Simulation summary

GGA-PBEsol predicts that cubic CaNbO6RaSc [F-43m] has a mean atomic volume of 14 Å^3/atom.

BEEF-vdW predicts that W2Pt3 [I4/mmm] has a mean atomic volume of 16 Å^3/atom.

MACE-MPA-0 (machine-learned potential) gives rhombohedral B2InN7Sc4 [R-3m] (at 4.5 gigapascals) a mean atomic volume of 10 Å^3/atom.

SevenNet-l3i5 (machine-learned potential) predicts that monoclinic MgO6WZn2 [P2_1/c] has a mean atomic volume of 11 Å^3/atom.

GGA-PBEsol gives Sr4Au6AlGa [Fmm2] a mean atomic volume of 24 Å^3/atom.

PET-OMat-S (machine-learned potential) predicts that tetragonal MnPd8 [I4/mmm] (-1.5% equibiaxial strain in (110)) has a mean atomic volume of 15 Å^3/atom.

CHGNet 0.3.0 (machine-learned potential) predicts that Tl2MgFCl3 [Immm] has a mean atomic volume of 26 Å^3/atom.

GGA-PBEsol gives tetragonal Cr4Fe2Ni3Pt [P4mm] (remark: doubtful) a mean atomic volume of 11 Å^3/atom.